zircon-type ZrSiO4 was studied in evGW0 from r2SCAN, where its minimum direct band gap (evGW0) equals 7.99 eV.